Computed values

At the RPBE on r2SCAN geometries level, Na migration by the interstitial mechanism in TaN in P-6m2 (remark: not checked against measurements) shows a migration barrier (along [001]) of 2.72 eV, a migration barrier (in all three dimensions) of 2.72 eV and a solution energy at the highest saddle (against bulk Na) of 13.79 eV.

At the PBEsol on r2SCAN geometries level, chromium diffusion via vacancies in tetragonal iridium dioxide in P4$_{2}$/mnm (substituting for Ir, as a complex with a vacant Ir site) (remark: not checked against measurements; activation energies built on it missed their lab check) shows a migration barrier (in all three dimensions) of 4.32 eV and a top of the highest hop in which the guest moves (above the lowest guest-vacancy pair) of 2.98 eV.

According to RPBE on r2SCAN geometries, vacancy-mediated iridium self-diffusion in cubic AlIr in Pm-3m (self-diffusion) (remark: not checked against measurements; activation energies built on it missed their lab check) has a migration barrier (in all three dimensions) of 4.54 eV.

At the DFT-r2SCAN level, yttrium diffusion via vacancies in cubic cobalt disilicide in Fm-3m (substituting for Co, as a complex with a vacant Co site) (remark: not checked against measurements; activation energies built on it missed their lab check) shows a migration barrier (in all three dimensions) of 2.91 eV and a top of the highest hop in which the guest moves (above the lowest guest-vacancy pair) of 2.91 eV.

At the DFT-HSE06 level, migration of the gallium interstitial in zinc blende indium(III) phosphide in F-43m (path: the lowest for long-range travel, charge +3) shows a migration barrier of 1.46 eV.

At the DFT-r2SCAN level, diffusion of the Al self-interstitial along the coincidence interface of RuAl(110) with Si-terminated 3C-SiC(111) (lattices matched 13:20 by surface cells, in-plane rotation 16.1°, SiC lattice strained to fit by 0.8% and -1.3%) (remark: this method missed its lab check; an idealized interface; the defect's lowest form includes an antisite, and might come apart; a path might leave an antisite behind) shows a migration barrier (along [001]) of 2.64 eV, a migration barrier (along [1-10]) of 2.64 eV, a migration barrier in the easiest direction minus the bulk's of 2.11 eV and a migration barrier in the easiest direction minus the bulk's, plus the segregation energy of -1.09 eV.

According to PBEsol on r2SCAN geometries, migration of the chromium interstitial in cubic zirconium monocarbide in Fm-3m (remark: not checked against measurements) has a migration barrier (in all three dimensions) of 1.18 eV and a solution energy at the highest saddle (against bulk Cr) of 7.34 eV.

At the RPBE on r2SCAN geometries level, platinum diffusion via vacancies in hexagonal niobium mononitride in P-6m2 (substituting for N, as a complex with a vacant N site) (remark: not checked against measurements; activation energies built on it missed their lab check) shows a migration barrier (within the (001) plane) of 3.34 eV, a upper bound on the migration barrier (in all three dimensions) of 3.76 eV and a top of the highest hop in which the guest moves (above the lowest guest-vacancy pair) of 1.12 eV.

At the DFT-r2SCAN level, migration of the calcium interstitial in sinoite (disilicon dinitride oxide) (path: the lowest for long-range travel along one line, charge +2) (remark: not checked against measurements) shows a migration barrier of 1.02 eV, a migration volume (positive if pressure raises the barrier) of 2.8 Å³, a slope of the migration barrier with tensile biaxial strain in the (001) plane of -32 meV/% and a slope of the migration barrier with tensile strain under uniaxial stress along [100] of 25 meV/%.

At the DFT-r2SCAN level, silver diffusion via vacancies in hexagonal hafnium diboride in P6/mmm (substituting for Hf, as a complex with a vacant Hf site) (remark: not checked against measurements; activation energies built on it missed their lab check) shows a migration barrier (within the (001) plane) of 5.07 eV, a upper bound on the migration barrier (in all three dimensions) of 9.02 eV and a top of the highest hop in which the guest moves (above the lowest guest-vacancy pair) of 0.58 eV.

According to DFT-r2SCAN, niobium diffusion via vacancies in hexagonal osmium in P6$_{3}$/mmc (substituting for Os, as a complex with a vacant Os site) (remark: not checked against measurements) has a migration barrier (within the (001) plane) of 3.20 eV, a upper bound on the migration barrier (in all three dimensions) of 3.32 eV, a top of the highest hop in which the guest moves (above the lowest guest-vacancy pair) of 2.04 eV and a solute-vacancy binding energy (positive if they attract) of 0.20 eV.

At the PBEsol on r2SCAN geometries level, Mn migration by the vacancy mechanism in Ta2AlC in P63/mmc (on Al's site, paired with a vacancy of Al) (remark: not checked against measurements; activation energies built on it missed their lab check) shows a migration barrier (within the (001) plane) of 0.86 eV and a top of the highest hop in which the guest moves (above the lowest guest-vacancy pair) of 0.86 eV.

At the PBEsol on r2SCAN geometries level, palladium diffusion via vacancies in cubic niobium(IV) carbide in Fm-3m (substituting for Nb, as a complex with a vacant Nb site) (remark: not checked against measurements; the ideal crystal is unstable in this method; activation energies built on it missed their lab check) shows a migration barrier (in all three dimensions) of 4.05 eV and a top of the highest hop in which the guest moves (above the lowest guest-vacancy pair) of 4.05 eV.

At the DFT-r2SCAN level, Zn migration by the interstitial mechanism in Mo2C in Pbcn (axes a < c < b) (remark: not checked against measurements) shows a migration barrier (along [001]) of 1.50 eV, a migration barrier (in all three dimensions) of 2.38 eV and a solution energy at the highest saddle (against bulk Zn) of 5.86 eV.

At the PBEsol on r2SCAN geometries level, lithium diffusion via vacancies in orthorhombic molybdenum mononitride in Pnma (on the Mo site, paired with a V_Mo, axes b < c < a) (remark: not checked against measurements; the perfect host can distort, which makes this less sure; a structure wasn't relaxed in its final electronic state; activation energies built on it missed their lab check) shows a migration barrier (along [010]) of 2.74 eV, a upper bound on the migration barrier (within the (100) plane) of 2.88 eV, a upper bound on the migration barrier (in all three dimensions) of 3.61 eV and a top of the highest hop in which the guest moves (above the lowest guest-vacancy pair) of 0.93 eV.

At the RPBE on r2SCAN geometries level, Cd migration by the vacancy mechanism in Ni2Si in Pnma (on Ni's site, paired with a vacancy of Ni, axes b < a < c) (remark: not checked against measurements; activation energies built on it missed their lab check) shows a migration barrier (along [100]) of 1.25 eV, a upper bound on the migration barrier (within the (001) plane) of 1.26 eV, a upper bound on the migration barrier (in all three dimensions) of 1.62 eV and a top of the highest hop in which the guest moves (above the lowest guest-vacancy pair) of 1.01 eV.

At the DFT-PBEsol level, a single Si adatom on C11b MoSi$_{2}$(103) with mixed Mo/Si termination (bulk-terminated surface) (remark: the same calculation in r2SCAN missed its lab check on pure metals' adatoms; this ideal face wouldn't be stable in equilibrium) shows a migration barrier (along [010]) of 0.56 eV, a migration barrier counted from the lowest metastable state on its path (along [010]) of 0.33 eV and a migration barrier (across [010]) of 0.97 eV.

At the DFT-PBEsol level, diffusion of the pair of substitutional Ge and a vacancy on Si sites along the (211) twin boundary in C11b WSi2 (remark: not checked against measurements) shows a migration barrier (along [1-20]) of 1.82 eV, a migration barrier (along [21-5]) of 1.82 eV and a migration barrier in the easiest direction minus the bulk's of 1.00 eV.

According to DFT-r2SCAN, migration of the zinc interstitial in cubic niobium metal in Im-3m (remark: not checked against measurements; activation energies built on it missed their lab check) has a migration barrier (in all three dimensions) of 0.13 eV.

According to PBEsol on r2SCAN geometries, K migration by the vacancy mechanism in NiSi2 in Fm-3m (on Si's site, paired with a vacancy of Si) (remark: not checked against measurements; activation energies built on it missed their lab check) has a migration barrier (in all three dimensions) of 2.27 eV and a top of the highest hop in which the guest moves (above the lowest guest-vacancy pair) of 2.27 eV.

At the DFT-r2SCAN level, bismuth diffusion via vacancies in hexagonal AlTi$_{2}$C in P6$_{3}$/mmc (substituting for Al, as a complex with a vacant Al site) (remark: not checked against measurements; activation energies built on it missed their lab check) shows a migration barrier (within the (001) plane) of 0.91 eV and a top of the highest hop in which the guest moves (above the lowest guest-vacancy pair) of 0.74 eV.

At the DFT-r2SCAN level, yttrium diffusion via vacancies in cubic ruthenium monoaluminide in Pm-3m (substituting for Al, as a complex with a vacant Al site) (remark: not checked against measurements; a structure wasn't relaxed in its final electronic state; an upper bound; activation energies built on it missed their lab check) shows a migration barrier (in all three dimensions) of 3.67 eV and a top of the highest hop in which the guest moves (above the lowest guest-vacancy pair) of 2.61 eV.

At the DFT-r2SCAN level, Ir migration by the vacancy mechanism in HfN in Fm-3m (on N's site, paired with a vacancy of N) (remark: not checked against measurements; activation energies built on it missed their lab check) shows a migration barrier (in all three dimensions) of 3.23 eV and a top of the highest hop in which the guest moves (above the lowest guest-vacancy pair) of 2.84 eV.

According to DFT-r2SCAN, diffusion of the Ge interstitial or interstitialcy along the Σ5 (310)[001] symmetric tilt grain boundary in diamond-cubic Si (with charge 0) (remark: not checked against measurements; a filled level lies in the conduction band, so the defect's own charge may not be the cell's) has a migration barrier (along [001]) of 0.84 eV, a migration barrier in the easiest direction minus the bulk's of 0.19 eV and a migration barrier in the easiest direction minus the bulk's, plus the segregation energy of -1.24 eV.